{"formula": "monoclinic HfBi2FeO6", "sg": "P2_1/c", "case": "Pb atom occupying a Bi lattice site (Pb_Bi), 1/8 substitution", "xc": "HSE06 hybrid DFT", "remark": "doubtful: it includes the strain energy of another functional's geometry", "ΔE_sub [eV]": 0.14}
{"formula": "NbWMo2", "sg": "Immm", "case": "(100) surface, 9.5 Å film", "xc": "HSE06 hybrid DFT", "remark": "doubtful: it includes the strain energy of another functional's geometry", "specific surface energy [J/m2]": 3.82}
{"formula": "trigonal Sn3TiS8", "sg": "P3m1", "case": "P atom occupying a S lattice site (P_S) (site 6 of 8), 1/24 substitution", "xc": "HSE06+D3(BJ)", "calculated gap between the highest occupied and lowest unoccupied levels [eV]": 0.000}
{"formula": "cubic niobium stannide", "case": "As atom occupying a Nb lattice site (As_Nb), 1/24 substitution", "xc": "HSE06 hybrid DFT", "ΔE_sub [eV]": -0.20}
{"formula": "monoclinic AlGa6Sb7", "sg": "Cm", "case": "Ge atom occupying a Ga lattice site (Ge_Ga) (site 2 of 6), 1/18 substitution", "xc": "r2SCAN meta-GGA", "lattice parameter along the a axis [angstrom]": 7.553, "length of lattice vector b [angstrom]": 4.364, "lattice constant c [angstrom]": 24.89, "average of the 4 shortest interatomic distances from the doping site [angstrom]": 2.707, "relative change in volume per atom [%]": 0.883}
{"formula": "rhombohedral Ga3WHf2", "sg": "R-3m", "xc": "MACE-MPA-0 (machine-learned potential)", "elastic stiffness constant C44 [GPa]": 92.06, "Γ-point frequency of the computational cell's topmost phonon branch [cm-1]": 251.8, "polycrystalline Poisson's ratio ν (Hill average)": 0.319, "longitudinal sound velocity vl (polycrystalline) [km/s]": 4.835, "aggregate shear-wave velocity VS [km/s]": 2.495, "elastic-constant Debye temperature TD [K]": 323.9}
{"formula": "tetragonal EuMoO4 (europium(II) molybdate)", "sg": "I4_1/a", "case": "(001) facet, 11.5 Å thin film", "xc": "DFT (PBEsol)", "specific surface energy [J/m2]": 0.54}
{"formula": "U2PtC2", "sg": "I4/mmm", "xc": "DFT (PBEsol)", "volume per atom [Å3/atom]": 15.0}
{"formula": "orthorhombic Al3NiLu2LaGe2", "sg": "Amm2", "xc": "PBEsol+DMFT", "largest paramagnetic-state d-shell local moment at long times [μB]": 0.067, "max. instantaneous d moment [μB]": 1.007, "quasiparticle mass renormalisation": 1.061}
{"formula": "monoclinic Mo4WSe10", "sg": "Cm", "case": "2D sheet, 1-layer", "xc": "rVV10", "ionization potential [eV]": 5.40}
{"formula": "In6AsSb5", "sg": "Amm2", "case": "neutral Sb vacancy (next to 6 In and 2 Sb), 24-atom cell", "xc": "DFT (PBEsol)", "average outward breathing displacement of the defect's nearest neighbours [angstrom]": -0.102, "maximum host-atom displacement [angstrom]": 0.749}
{"formula": "tetragonal Al4AgNi3", "sg": "P4/mmm", "case": "(110) facet, 10.2 Å thin film", "xc": "DFT (PBEsol)", "specific surface energy [J/m2]": 1.59}
{"formula": "D019 Fe3Ga", "sg": "P63/mmc", "case": "Ag substituting for Fe, 8.33% Ag", "xc": "HSE06 hybrid DFT", "DOS near EF (about ±0.4 eV) [states/eV per atom]": 0.358, "spin polarization near the Fermi level [%]": -34.54, "total magnetization of the cell [μB]": 30.64, "largest on-site spin moment [μB]": 3.026}
{"formula": "triclinic AuSc3O6", "sg": "P-1", "xc": "r2SCAN meta-GGA", "calculated width of the largest electronic gap close to EF [eV]": 2.213, "calculated gap between the highest occupied and lowest unoccupied levels [eV]": 2.213}
{"formula": "orthorhombic Pt2LaGe", "sg": "Pnma", "case": "(100) facet, 3.8 Å thin film", "xc": "DFT (PBEsol)", "vacuum work function [eV]": 3.67}
{"formula": "orthorhombic Ni5V", "sg": "Cmmm", "xc": "MEAM (force field)", "remark": "doubtful: it relaxed to a cell whose proportions differ from the given one's by over 8%", "G_Hill [GPa]": 115.0, "E_VRH [GPa]": 288.7, "polycrystalline Poisson's ratio ν (Hill average)": 0.255, "longitudinal sound velocity vl (polycrystalline) [km/s]": 6.535, "aggregate shear-wave velocity VS [km/s]": 3.749, "elastic-constant Debye temperature TD [K]": 547.0}